First-principles data

| formula | space group | system | method | remark | energy above its best site at the step [eV] |
|---|---|---|---|---|---|
| cubic elemental rhodium (Rh) | Fm-3m | adsorbed atomic N on the (111) surface, unreconstructed, with the B step (close-packed, with a triangular microfacet), on the vicinal (332) surface with terraces 12.3 Å wide, one N per 8.0 Å of step, with N at the step, bonded to 2 Rh of the step's edge and 1 Rh of the step's foot | PBEsol | not checked against measurements; on a coarse k-mesh; may be a saddle | 0.38 |
| cubic wolfram (W) | Im-3m | adsorbed atomic O on the (110) surface, unreconstructed, with the step along [1-11], on the vicinal (5 4 -1) surface with terraces 11.6 Å wide, one O per 8.2 Å of step, with O at the step, bonded to 2 W of the terrace and 1 W of the step's foot | PBEsol | not checked against measurements; on a coarse k-mesh; may be a saddle | 0.59 |